Simulation summary

PtPb3Bi (P4_2/mnm), In on the Bi site (InBi), on 1 of 8 sublattice sites
functional: r²SCAN
lattice parameter a: 11.51 Å
cell length c: 4.153 Å
mean dopant–neighbour distance over the 2 closest atoms: 2.800 Å
volumetric strain based on volume per atom: -0.913 %

TaNbPd(100) surface (P4/nmm), 4.9 Å thick layer
functional: HSEsol+SOC
computed energy gap: 0.00 eV

Cd2HgO3 (R-3m), (11-20) surface, 3.4 Å film
functional: HISS+SOC
computed minimum direct energy gap: 3.306 eV

Mg2Zn3S4Se (I-4m2), (100) surface, 5.8 Å film
functional: HSE
VBM depth below vacuum: 6.35 eV

Ca2MgNi2 (Immm)
functional: WC
enthalpy of formation: -0.12 eV atom⁻¹

rutile tin dioxide, Co on the Sn site (CoSn), on 1 of 8 sublattice sites
functional: mBEEF
remark: doubtful: it includes the strain energy of another functional's geometry
substitutional energy: 3.45 eV

double perovskite barium holmium niobate
functional: GGA-PBEsol
computed energy gap: 0.74 eV

IrIn2(110) surface (Fm-3m), 8.9 Å thick layer
functional: optB88-vdW
remark: doubtful: it includes the strain energy of another functional's geometry
specific surface energy: 1.05 J/m2